Simulation summary

- alpha-quartz SiO₂(0001) bearing 9.7 geminal silanol groups per square nanometer, surface O atom (bonded to H and Si, and to In of the adsorbate; donating an H bond to O; 0.2 Å below the adsorbate-free surface's top heavy atom) beside intact adsorbed InMe3, adsorbate coverage of 0.70 per nm²: r2SCAN ΔSCF on r2SCAN+rVV10 geometries (remark: its lab check passed, but had no case like this) EB(O 1s) (adsorbate-free surface E_vac = 0, calibrated to one experimental line) 538.25 eV, binding energy offset of the oxygen 1s photoemission peak from the substrate's own peak 0.24 eV, O 1s BE shift from the substrate line (initial-state part only) 0.20 eV, final-state relaxation term in BE(O 1s) − BE(substrate O 1s) 0.04 eV